DFT results

SrZnCl4 (space group I41/a) by r2SCAN+rVV10 -> one-dimensional rms displacement of Sr atoms at 0 K 0.047 Å, one-dimensional rms displacement of Zn atoms at 0 K 0.050 Å, one-dimensional rms displacement of Cl atoms at 0 K 0.062 Å